DFT results

[HSE06] Al2Ti (space group I4_1/amd): density of electronic states g(E) within roughly 0.4 eV on either side of the Fermi level = 0.324 states/eV per atom
[WC] AsAu2O8P (space group P-4): theoretical band-gap energy = 1.8 eV
[PBEsol] PtS2Te3Y6 (space group C2/m), bromine substituting for sulfur, 1 in 8: energy of substitution = 1.7 eV
[HISS] AsCuSSi (space group R3m), (11-20) face, 5.6 Å film: theoretical band-gap energy = 0.0 eV
[PBEsol+U] melilite-type CoK2O7V2: largest local magnetic moment (spin contribution) = 2.644 μ_B
[LDA] Ag3Au2Mg2 (space group C2/m), (1 0 0) face, 8.8 Å film: vacuum work function = 3.4 eV
[r²SCAN+rVV10] Pt4SSe4Te3 (space group Pm), neutral platinum vacancy (site 4 of 4), 24-atom cell, from the pure elements: defect formation enthalpy ΔHf = 2.7 eV
[LDA] ordered Ba0.5Sr0.5Te (space group P4/mmm), (1 1 0) face, 10.2 Å film: conduction band minimum below the vacuum level = 2.9 eV
[HSE06] Y5RuCu4 (space group P4/mmm), (110) surface, 7.2 Å film: theoretical band-gap energy = 0.0 eV
[PBEsol] Au2BaGeTe4 (space group I222), (0 1 0) face, 7.9 Å film: conduction band minimum below the vacuum level = 4.3 eV
[mBEEF] Al3InSr2Zn4 (space group C222), gallium substituting for zinc (site 2 of 3), 1 in 12: density of electronic states g(E) within roughly 0.4 eV on either side of the Fermi level = 0.343 states/eV per atom
[TASK] AlO6Ta2 (space group P4_2/mnm), (1 0 0) face, 4.6 Å film (remark: doubtful): vacuum work function = 3.3 eV